Within DFT-r2SCAN, the (100) facet of Ta5Pd in Cmmm, No. 65 (4.6 Å film) is found to have a surface energy of 2.38 J/m2.

Within r2SCAN+rVV10, the (001) facet of CrIr4 in I4/m, No. 87 (3.8 Å film) (remark: doubtful: it includes the strain energy of another functional's geometry) is found to have a surface energy of 3.24 J/m2.

The (100) facet of FeBi2F8 in C2/m, No. 12 (9.3 Å film) was studied in DFT-PBEsol, where its surface energy equals 0.78 J/m2.

The (100) surface of RhAg2F8 in C2/m (9.6 Å film) was studied in SevenNet-0 (machine-learned potential), where its surface energy equals 0.18 J/m2.

The (110) facet of Sr2PtH6 in Cmce, No. 64 (5.1 Å film) was studied in DFT-HSE06, where its surface energy equals 0.57 J/m2.

Within SOGGA, the (001) surface of NaMoF6 in Fm-3m (8.4 Å film) (remark: doubtful: it includes the strain energy of another functional's geometry) is found to have a surface energy of 0.08 J/m2.

Within PET-OMat-S (machine-learned potential), the (110) surface of Cd2Mn3O8 in C2/m (10.0 Å film) (remark: not the ground state) is found to have a surface energy of 1.00 J/m2.

The (0001) facet of EuCd2Sb2 in P-3m1, No. 164 (22.3 Å film) was studied in DFT-PBEsol, where its surface energy equals 0.43 J/m2.